Task: estimate the HSE06 result for gadolinium chromate(V) zircon (remark: doubtful).
Answer: calculated band-gap energy 1.25 eV

Q: What does AM05 give for rhombohedral Ba3LaY3O9 (space group R3, #146) (remark: doubtful: the cells may differ in a second way, such as a distortion that only some of them made, so their differences needn't come from the stated change)?
A: The calculated band-gap energy is 3.65 eV.

Q: What does HSE06 give for orthorhombic SrWO4 (strontium tungstate) (space group Cmc21, #36)?
A: The calculated band-gap energy is 3.61 eV.

Task: estimate the HSE06 result for a (010) slab of AuAg4Sn (≈9-Å-thick layer with the outermost Sn substituted by In, indices in the ordered crystal's lattice basis).
Answer: calculated band-gap energy 0.00 eV

Q: What does HSE06 give for a (11-20) slab of ordered Cs0.8K0.2H (≈9-Å-thick layer with the outermost Cs substituted by Li, indices in the ordered crystal's lattice basis)?
A: The calculated band-gap energy is 3.83 eV.

Task: estimate the HSE06 result for a (100)-oriented surface of orthorhombic ordered Cd0.5Zn0.5O (space group Pna21, #33) (5.9 Å thick layer).
Answer: calculated band-gap energy 2.15 eV

Q: What does LDA give for cubic HfAuCuZn (space group F-43m, #216)?
A: The calculated band-gap energy is 0.00 eV.

Q: What does r2SCAN+D3(BJ) give for SnPt3S2Se6 (space group Pm)?
A: The calculated band-gap energy is 0.60 eV.

Task: estimate the LDA result for a (100)-oriented surface of tetragonal LaGaAl3 (space group I4mm, #107) (8.5 Å thick layer).
Answer: calculated band-gap energy 0.00 eV

Task: estimate the HSE06 result for hexagonal TiCu3 (space group P63/mmc, #194).
Answer: calculated band-gap energy 0.00 eV

Q: What does HSE06 give for a (11-20)-oriented surface of rhombohedral LaPtPdIn (space group R3m, #160) (4.6 Å thick layer)?
A: The calculated band-gap energy is 0.00 eV.

Q: What does HSE06 give for Ni10PbSiAs2 (space group I4/mmm)?
A: The calculated band-gap energy is 0.00 eV.

Q: What does HSE06+D3 give for a 2D sheet of monoclinic Sb6STe8 (space group Cm, #8) (1-layer-thick film)?
A: The calculated band-gap energy is 1.14 eV.

Task: estimate the PBEsol result for a (0001) slab of Mn3Fe (~12 Å slab cut parallel to the {0001} planes of the hexagonal parent structure).
Answer: calculated band-gap energy 0.00 eV

Q: What does HSE06 give for trigonal Cu3In2 (space group P-3m1, #164)?
A: The calculated band-gap energy is 0.00 eV.

Task: estimate the GW (G0W0 from PBEsol) result for monoclinic Al2Ga6TeS5Se2 (space group Cm, #8).
Answer: calculated band-gap energy 1.79 eV

Q: What does HSEsol+SOC give for monoclinic LaBrI2 (space group P21/m, #11)?
A: The calculated band-gap energy is 3.10 eV.

Task: estimate the SOGGA result for a (010)-oriented surface of monoclinic Sr2Ag2Ge (space group C2/c, #15) (11.9 Å thick layer).
Answer: calculated band-gap energy 0.00 eV

Q: What does HSE06 give for rhombohedral HoTlSe2 (space group R-3m, #166) (remark: doubtful)?
A: The calculated band-gap energy is 1.41 eV.

Q: What does HISS give for the (001) surface of Pb2CdTe3 (space group Immm) (19.9 Å film)?
A: The calculated band-gap energy is 0.72 eV.

Task: estimate the r2SCANh result for monoclinic BiIn3S6 (space group P21/m, #11).
Answer: calculated band-gap energy 2.54 eV

Q: What does HISS+SOC give for a (100)-oriented surface of tetragonal LaSc2Al2 (space group P4/mbm, #127) (17.0 Å thick layer)?
A: The calculated band-gap energy is 0.00 eV.

Q: What does HSE06 give for a (100)-oriented surface of tetragonal NiCu2Al (space group I4/mmm, #139) (5.3 Å thick layer)?
A: The calculated band-gap energy is 0.00 eV.

Q: What does mBEEF give for tetragonal Ta2Ru3IrAl2 (space group P4mm, #99)?
A: The calculated band-gap energy is 0.00 eV.